DFT results

When tricarbonyl(trimethylenemethane)ruthenium adsorbed on a full inhibitor layer of 2,2,6,6-tetramethyl-3,5-heptanedione (enol) (bound by Hthd → C11H19O2* + ½ H2; 1.3 per nm²), less one molecule per cell, on Cu (111), bare (lateral cell area 1.48 nm², under 10 Pa of gas) is calculated with transition-state theory on optB88-vdW//r2SCAN+rVV10 (remark: not checked against measurements; the inhibitors move aside, over an unknown barrier; with estimated vibrations), the log10 of the equilibrium fractional coverage by the intact molecule, ignoring reactions (250 °C) is -6.7.
When the reaction O-H* + MoO2Cl2 → O-MoO2Cl* + HCl at a full inhibitor layer of pyridine (bound by pyridine → C5H4N* + H*; 2.0 per nm²), less one molecule per cell, on a-MoO3 surface (4.1 OH nm⁻²) representing the native oxide of molybdenum (A = 1.46 nm² per cell) is calculated with r2SCAN+rVV10 (remark: not checked against measurements; a lower path may exist; from a constrained structure, not a true saddle; one patch of a glass that a learned potential made; the constraint may raise the top), the transition-state energy (relative to the separated reactants) is -0.05 eV and the shift of the transition-state energy by the inhibitor (inhibited less uninhibited surface, each at its best site) is -0.07 eV.
We ran r2SCAN+rVV10 on the reaction [C6H6N]* + TiI4 → I* + [C6H6N]TiI3* at a full inhibitor layer of aniline (bound by aniline → C6H6N* + ½ H2; 4.5 per nm²) on clean TiN(100) surface (A = 1.78 nm² per cell) (remark: not checked against measurements; a higher saddle may lie on the way; from a constrained structure, not a true saddle) and found that its transition-state energy (relative to the separated reactants) is 1.61 eV and its activation barrier (from the adsorbed state) is 2.14 eV.
When the reaction O-H* + Ru(tmm)(CO)3 → O-Ru(CO)3(tmm·H)* (Ru(tmm)(CO)3 = tricarbonyl(trimethylenemethane)ruthenium) at a full inhibitor layer of acetylacetone (enol) (bound by Hacac + OH* → C5H7O2* + H2O; 2.5 per nm²), less one molecule per cell, on model Ru native oxide: disordered RuO2 overlayer on Ru(0001), 3.8 OH per nm² (A = 1.57 nm² per cell) is calculated with optB88-vdW//r2SCAN+rVV10 (remark: not checked against measurements; from a constrained structure, not a true saddle; its electronic state is in doubt; one patch of a glass that a learned potential made; the true top may be higher), the transition-state energy (relative to the separated reactants) is 0.11 eV and the shift of the transition-state energy by the inhibitor (inhibited less uninhibited surface, each at its best site) is 0.30 eV.
We ran r2SCAN+rVV10 on the reaction O-H* + MoCl5 → O-MoCl4* + HCl at a full inhibitor layer of ethanol (bound by EtOH + OH* → C2H5O* + H2O; 4.5 per nm²), less one molecule per cell, on hydroxylated monoclinic ZrO2(-111) with 4.5 bridging OH nm⁻² (A = 1.33 nm² per cell) (remark: not checked against measurements) and found that its transition-state energy (relative to the separated reactants) is -1.68 eV, its activation barrier (from the adsorbed state) is 0.19 eV, its shift of the transition-state energy by the inhibitor (inhibited less uninhibited surface, each at its best site) is 0.41 eV, its reaction energy (from the separated reactants to the adsorbed products) is -2.28 eV and its reaction energy (from the separated reactants to the separated products) is -1.85 eV.
We ran transition-state theory on ωB97M-V//r2SCAN+rVV10 on the reaction HfCp(NMe2)3 → Hf(C5H5)(NMe2)2* + NMe2* (HfCp(NMe2)3 = (cyclopentadienyl)tris(dimethylamido)hafnium) on amorphous HfO2 surface with 6.7 F atoms per nm² (lateral cell area 1.19 nm², under 10 Pa of gas) (remark: r2SCAN+rVV10 missed its lab check on sticking probabilities; a higher saddle may lie on the way; no saddle was found; one patch of a glass that a learned potential made; the slab has a lower form) and found that its log10 of the forward rate per site in s⁻¹, ignoring the reverse reaction (250 °C) is 4.1.
We ran transition-state theory on r2SCAN+rVV10 on the reaction [C8H17O3P]H* + RuO4 → [C8H17O3P]ORuO2(OH)* at a full inhibitor layer of octylphosphonic acid (bound by OctPO3H2 → PC8H18O3* + ½ H2; 5.7 per nm²) on Ru (0001), bare (lateral cell area 1.57 nm², under 10 Pa of gas) (remark: not checked against measurements; with estimated vibrations) and found that its log10 of the net rate per site in s⁻¹, ignoring competing reactions (150 °C) is -6.1, its log10 of the net rate per site in s⁻¹, ignoring competing reactions (250 °C) is -5.1 and its log10 of the net rate per site in s⁻¹, ignoring competing reactions (350 °C) is -4.3.
We ran r2SCAN+rVV10 on the reaction O-[C4H12NSi]* + MoCl5 → O-MoCl4* + [C4H12NSi]Cl at a full inhibitor layer of bis(dimethylamino)dimethylsilane (bound by SiMe2(NMe2)2 + H* → SiC4H12N* + C2H7N; 2.0 per nm²) on β-Si3N4(0001) with 6.0 OH and 6.0 NH per nm² (1.50 nm² cell) (remark: an unconfirmed saddle; the slab has a lower form) and found that its Bader charge of the reacting O atom at the transition state is -1.53 e, its Bader charge of the reacting Si atom at the transition state is 2.91 e and its Bader charge of the reacting Mo atom at the transition state is 1.92 e.
We ran transition-state theory on r2SCAN+rVV10 on bis(ethylbenzene)molybdenum adsorbed on a full inhibitor layer of aniline (bound by aniline → C6H6N* + ½ H2; 2.7 per nm²), less one molecule per cell, on W (110), bare (A = 1.48 nm² per cell) (remark: not checked against measurements; a structure isn't fully relaxed; crowded by its periodic images; with estimated vibrations) and found that its Arrhenius activation energy of molecular desorption (250 °C) is 0.95 eV, its log10 of the prefactor of molecular desorption in s⁻¹ (250 °C) is 18.4, its log10 of the rate constant of molecular desorption in s⁻¹ (150 °C) is 7.1, its log10 of the rate constant of molecular desorption in s⁻¹ (250 °C) is 9.3 and its log10 of the rate constant of molecular desorption in s⁻¹ (350 °C) is 10.8.
We ran r2SCAN+rVV10 on H2 adsorbed on amorphous WO3 with 4.1 OH per nm² (a model of tungsten's native oxide), carrying the product of O-H* + Ru(acac)3 → O-Ru(acac)2* + Hacac (A = 1.46 nm² per cell) (remark: not checked against measurements; one patch of a glass that a learned potential made; the precursor's own reaction is doubtful) and found that its molecular adsorption energy (negative if bound) is -0.10 eV.
When the reaction O-H* + Mo(MeCp)(CO)2(NO) → O-Mo(CO)2(NO)* + MeCpH (Mo(MeCp)(CO)2(NO) = dicarbonyl(methylcyclopentadienyl)(nitrosyl)molybdenum) at a full inhibitor layer of (dimethylamino)trimethylsilane (bound by SiMe3(NMe2) + H* → SiC3H9* + C2H7N; 2.8 per nm²), less one molecule per cell, on amorphous SiO2 with 4.1 OH per 100 Å² of surface (A = 1.45 nm² per cell) is calculated with r2SCAN+rVV10 (remark: not checked against measurements; includes a rearrangement of the surface; one patch of a glass that a learned potential made; the slab has a lower form), the reaction energy (from the separated reactants to the adsorbed products) is 0.04 eV.
When the reaction [C6H5O3P]H* + MoCl5 → [C6H5O3P]MoCl4* + HCl at a full inhibitor layer of phenylphosphonic acid (bound by PhPO3H2 + OH* → PC6H6O3* + H2O; 3.6 per nm²) on amorphous Al2O3 with 7.2 OH per 100 Å² of surface (lateral cell area 1.11 nm², under 10 Pa of gas) is calculated with transition-state theory on r2SCAN+rVV10 (remark: not checked against measurements; one patch of a glass that a learned potential made; the slab has a lower form; with estimated vibrations), the Arrhenius activation energy of the reaction from the adsorbed state (400 °C) is 2.02 eV, the log10 of the prefactor of the reaction from the adsorbed state in s⁻¹ (400 °C) is 10.3, the log10 of the rate constant of the reaction from the adsorbed state in s⁻¹ (400 °C) is -4.8 and the log10 of the reaction probability per collision (400 °C) is -15.3.